hafnium germanate (HfGeO₄) (space group P2₁/c) was studied in MACE-MPA-0 (machine-learned potential), where its lowest optical phonon frequency at Γ (imaginary shown as negative) equals 70.07 1/cm.

Within PET-OMAD-S (machine-learned potential), As₄Ca₃I₄P₂ (space group P3m1) (remark: doubtful: it relaxed to a cell whose proportions differ from the given one's by over 8%) is found to have a lowest optical phonon frequency at Γ (imaginary shown as negative) of -77.87 1/cm.

Within DFT (PBE), Pd2SeTe (space group P-6m2) is found to have a lowest optical phonon frequency at Γ (imaginary shown as negative) of 75.42 1/cm.

Within DFT (PBEsol), ordered AlP₀.₅Sb₀.₅ (space group P4̄m2) (sheared by +2.4% between the [110] and [001] axes) is found to have a lowest optical phonon frequency at Γ (imaginary shown as negative) of 90.40 1/cm.